Crystal & Case & Method & Entropy relative to the separated reactants at 298 K and 1 bar [J/(mol K)] & net Hirshfeld charge on the first reactant moiety [e] & sum of atomic spin populations over the first reactant \\
\hline
an intermediate of the gas-phase ligand exchange Co(acac)2 + SiCl4 → Co(acac)Cl + SiCl3OC(CH3)(CHC(CH3)(O)) & quartet, with both the old and the new bonds; acac: acetylacetonate & ωB97X-D3(BJ) & -167.2 & 0.25 & 2.93 \\